Calculated properties

crystal, space group, system, functional, remark, result
W3Al, Pm-3n, "In substituting for Al, 1 in 8", SCAN, -, density of states within about 0.4 eV of the Fermi level 0.387 states/eV per atom
Pt2NiCuAl6, P3m1, "neutral Al vacancy (next to 3 Ni and 3 Pt), 30-atom cell", PBEsol, -, density of states within about 0.4 eV of the Fermi level 0.264 states/eV per atom
NbTaSi3C5, P3m1, -, HSE03, -, density of states within about 0.4 eV of the Fermi level 0.266 states/eV per atom
La6CoZn2, P-62m, "neutral La vacancy (14-fold site), 27-atom cell", r²SCAN, -, density of states within about 0.4 eV of the Fermi level 1.081 states/eV per atom
NiNbGe, I4/mmm, "Ga_Ge center, substituted fraction x = 1/10", PBEsol, -, density of states within about 0.4 eV of the Fermi level 0.638 states/eV per atom
AlB2-type TaB2, P6/mmm, "Br substituting for B, 1 in 16", HSE06, -, density of states within about 0.4 eV of the Fermi level 0.233 states/eV per atom
SnCoHf, P-62c, "neutral Sn_Co center (9-fold site), 36-atom supercell", r²SCAN, -, density of states within about 0.4 eV of the Fermi level 0.455 states/eV per atom
CoLaMg2Ba, P4/mmm, "neutral Va_Mg center, 30-atom supercell", HSE06, -, density of states within about 0.4 eV of the Fermi level 0.555 states/eV per atom
SrCo2Ga5, Immm, "neutral Co-on-Ga antisite (8-fold site), 32-atom cell", r²SCAN, doubtful, density of states within about 0.4 eV of the Fermi level 0.547 states/eV per atom; spin polarisation near the Fermi level -10.09 %; net spin moment of the cell 4.202 μB; largest spin moment on one atom 1.952 μB
Pb2Ag5O6, P-31m, "neutral B_i center, 26-atom supercell", HSE12, -, density of states within about 0.4 eV of the Fermi level 0.041 states/eV per atom
Cu2Sb2S5, -, "Sn substituting for Sb in a sheet, 1 in 8", PBEsol, -, density of states within about 0.4 eV of the Fermi level 0.493 states/eV per atom
Rh3W, P63/mmc, "Zn_Rh center, substituted fraction x = 1/18", PBEsol, -, density of states within about 0.4 eV of the Fermi level 0.669 states/eV per atom
ZnSbN, Cm, "Al_Zn center (site 2 of 2), substituted fraction x = 1/10", rVV10, "doubtful: the average over energy may be far from the value at the Fermi level itself, and can even change the other way", density of states within about 0.4 eV of the Fermi level 0.169 states/eV per atom
BiPd9Nb2, P4/mmm, "Sc_Nb center, substituted fraction x = 1/4", r2SCAN-L, -, density of states within about 0.4 eV of the Fermi level 0.562 states/eV per atom
Ni3In, Pm-3m, "Ge substituting for In, 12.5% Ge", r²SCAN, -, density of states within about 0.4 eV of the Fermi level 0.750 states/eV per atom; spin polarisation near the Fermi level -46.87 %; net spin moment of the cell 6.461 μB; largest spin moment on one atom 0.325 μB
NiFeCoO4, Imma, "Mn_Ni center, substituted fraction x = 1/4", PBEsol, doubtful, density of states within about 0.4 eV of the Fermi level 0.493 states/eV per atom; spin polarisation near the Fermi level -60.27 %; net spin moment of the cell 18.98 μB; largest spin moment on one atom 3.285 μB